Calculated properties

low-density a-InGaZnO₄ model with ρ = 5.53 g·cm⁻³, Ga atom (with a share of the trapped electrons; neighbours O at 1.80 and 1.89 Å; nearest metal Ga at 2.46 Å; 3.21 Å from the defect) at interstitial H (charge -1; as a hydroxyl; nearest metals Zn at 2.4 Å, Ga at 2.5 Å, In at 2.5 Å, In at 2.8 Å and Ga at 3.2 Å) by DFT (r2SCAN) (remark: not checked against measurements; a learned potential made the glass; metals trap two of the electrons, and in HSE06 such forms are almost never as stable as charge +1; includes a lasting rearrangement of the glass; without the cell's charged background, about 0.2 eV higher per unit of positive charge; with the core hole its sign may differ) => initial-state gallium 1s core-electron binding energy minus its mean value in the film without defects 0.39 eV, initial-state gallium 1s core-electron binding energy minus that of the same atom without the defect 0.09 eV